DFT results

compound  system  theory  length of the defect's N-N bond [Å]
wurtzite AlN  Y$_\text{Al}$–N$_\text{i}$ pair, defect charge 0, Cs point symmetry  HSE06 at r2SCAN's lattice  1.338